| Crystal | Case | Functional | Remark | Result |
|---|---|---|---|---|
| (101)-oriented α-cristobalite SiO2 with 4.9 single surface silanol groups per square nanometer | etch step (*O)ZrF3 + HCl(g) → *OH + ZrClF3(g) (HCl breaking the last Zr-O back bond; once the site has reacted with 2 HF; Zr in place of the reacting Si atom; the site also has a dative bond to *OH), lateral cell size: 1.63 nm² | HSE06-D3(BJ)//r2SCAN+rVV10 with a ωB97M-V cluster correction | r2SCAN+rVV10 missed its lab check on barriers | activation barrier relative to the adsorbed reactants 0.41 eV; transition state energy ETS referenced to the free reactants 0.09 eV; reverse activation energy relative to the adsorbed products 0.36 eV; overall activation barrier including desorption (largest uphill energy difference from any state to a later one) 1.64 eV |
| amorphous Si3N4 slab bearing 4.3 NH2 and 4.3 NH per square nanometer of surface | etch step (*N)3Si(NH2) + HF(g) → (*N)3SiF + NH3(g) (HF replacing NH2, with a neighbouring group of the surface as the proton's relay), scission of the 1.72 Å bond at the Si with starting Si-N bonds of 1.72, 1.75, 1.77 and 1.77 Å, in-plane cell area 1.16 nm² | rev-vdW-DF2//r2SCAN+rVV10 | r2SCAN+rVV10 missed its lab check on barriers; its edge-sharing tetrahedra may be unusually reactive; one patch of a glass that a learned potential made; one site of one small amorphous model; the surface is metastable, as it has a lower form | activation barrier relative to the adsorbed reactants 1.21 eV; transition state energy ETS referenced to the free reactants 0.24 eV; reverse activation energy relative to the adsorbed products 1.43 eV; overall activation barrier including desorption (largest uphill energy difference from any state to a later one) 1.21 eV |
| Si(111), with one H on each top Si atom | etch step H2O2(g) → H2O (near the surface, with no covalent bond to it) + O (on a further Si), with the surface's Si-Si parted, and Si-H formed (the first reaction of H2O2 near the Si-Si back bond of (*Si)3Si(OH)), 1.15 nm² cell | r2SCAN+rVV10 | this method missed its lab check on barriers; another bond may react more easily | activation barrier relative to the adsorbed reactants 0.79 eV; transition state energy ETS referenced to the free reactants 0.33 eV; backward activation energy Ea,b 3.62 eV |
| otherwise adsorbate-free Ge(001)-(2×1) | reaction GeCl3* → GeCl2* + Cl* (decomposition of an adsorbed fragment; the group's Cl moves to a surface Ge atom that is two bonds from its site, and its Ge atom bonds to a surface Ge atom that is bonded to its site) at neighbouring atoms of two dimers in one row (Ge-GeCl3 and Ge-Cl), 2.56 nm² simulation cell | rev-vdW-DF2//r2SCAN+rVV10 | r2SCAN+rVV10 missed its lab check on barriers; other bonds change too; the forward barrier counts from a state in which a bond has already changed; the surface rearranged as it relaxed | forward barrier from the beginning of the reaction path 1.16 eV; ΔE‡_rev 0.13 eV |